First-principles data

Na4Ba2O(PO4)2 (space group I4/mmm) | r2SCAN | calculated density: 3.57 g cm⁻³ | formation energy ΔEcp relative to the most competing phases: 88 meV per atom | E_coh per atom: 4.92 eV/atom
CdPoO₃ (space group Pna2₁, orthorhombic) | PBEsol | magnetic moment per atom: 0.00 Bohr magnetons per atom
LaSbOSe₂ (space group P2₁/m, monoclinic) | r2SCAN | cell volume per atom: 25.0 Å³ per atom
monoclinic potassium hexabromotellurate | r²SCAN+rVV10 | calculated density: 3.83 g cm⁻³ | formation energy ΔEcp relative to the most competing phases: -52 meV per atom | E_coh per atom: 2.63 eV/atom